Simulation summary

Na2Ba2B10O17(OH)2 in C2
functional: r²SCAN
theoretical density: 3.42 g/cm³
formation energy ΔE_cp relative to the most competing phases: -8 meV/atom
cohesive energy E_c: 6.22 eV per atom

RbLaF4 in I41/amd, tetragonal
functional: r²SCAN
theoretical density: 4.59 g/cm³
formation energy ΔE_cp relative to the most competing phases: 39 meV/atom
cohesive energy E_c: 5.33 eV per atom

PbCu2O4 in I41/a, tetragonal
functional: r²SCAN
theoretical density: 8.65 g/cm³

RbCrH4 in P-62m, hexagonal
functional: r²SCAN
theoretical density: 2.90 g/cm³
formation energy ΔE_cp relative to the most competing phases: 10 meV/atom
cohesive energy E_c: 2.43 eV per atom

K9Cu2As4 in R-3m, rhombohedral
functional: GGA-PBE
theoretical density: 2.53 g/cm³
formation energy ΔE_cp relative to the most competing phases: 14 meV/atom
cohesive energy E_c: 2.13 eV per atom

TiAuB in Cmcm, orthorhombic
functional: r²SCAN
theoretical density: 11.23 g/cm³
cohesive energy E_c: 5.48 eV per atom
DOS at E_F: 0.36 per eV per atom

Hf2Si2AsSe in P4/nmm, tetragonal, spin-paired calculation
functional: r²SCAN
theoretical density: 8.78 g/cm³
cohesive energy E_c: 5.50 eV per atom
DOS at E_F: 0.204 per eV per atom

Sc3Ti2Ir3 in P63/mcm, hexagonal
functional: r²SCAN
theoretical density: 9.53 g/cm³
formation energy ΔE_cp relative to the most competing phases: 64 meV/atom
cohesive energy E_c: 6.21 eV per atom
DOS at E_F: 0.78 per eV per atom